Computed values

GaIn₂PSb₂ (space group No. 44), +5.4% shear strain between [100] and [001]
functional: LDA
strain energy per atom: 9.500 meV per atom
σ_shear: 1.957 GPa

VW3Ge4Si4 (space group Imm2)
functional: revTPSS
heat of formation: -0.32 eV per atom